Calculated properties

With r²SCAN+U, we obtain for tetragonal CoCrCuO4 in P4122, tetragonal a hole mass (in the ab plane) of 2.1 m_e and a hole mass (along c) of 9.1 m_e.